First-principles data

According to rev-vdW-DF2, the surface reaction SiI2CH2CHCH2(a) → CH2CHCH2(a) + SiI2(a) on NiSi(010) terminated by both Ni and Si atoms (cell with b < a < c) (remark: further bonds break past the saddle) has a breaking C-Si bond distance at the TS of 2.65 Å, an abs(ν_imag) at the TS, rigid slab of 187 1/cm, a net Bader charge of the adsorbate at the transition state of -1.30 e and a ZPE correction to E_a,fwd of -0.08 eV.
At the rev-vdW-DF2 level, SiF3CH3* → CH3* + SiF3* on the Si-terminated HfSi(210) surface (b < c < a) shows a breaking C-Si bond distance at the TS of 2.23 Å, an abs(ν_imag) at the TS, rigid slab of 146 1/cm, a net Bader charge of the adsorbate at the transition state of -0.99 e and a ZPE correction to E_a,fwd of -0.07 eV.
At the rev-vdW-DF2 level, the surface step SiH3CH3* → CH3* + SiH3* on Si-terminated C54-TiSi2(111) with a preadsorbed C6H6 coverage of 1.7 nm⁻² (surface cell area 1.82 nm²) shows a breaking C-Si bond distance at the TS of 2.27 Å, an abs(ν_imag) at the TS, rigid slab of 147 1/cm, a net Bader charge of the adsorbate at the transition state of -0.51 e and a ZPE correction to E_a,fwd of 0.01 eV.
At the rev-vdW-DF2 level, the reaction SiH3CH3* → CH3* + SiH3* on Si-terminated IrSi(011) (axes b < a < c) precovered with 7.6 Si per nm² (surface cell area 1.57 nm²) (remark: the surface itself rearranges) shows a breaking C-Si bond distance at the TS of 2.11 Å, an abs(ν_imag) at the TS, rigid slab of 267 1/cm, a net Bader charge of the adsorbate at the transition state of -0.17 e and a ZPE correction to E_a,fwd of -0.05 eV.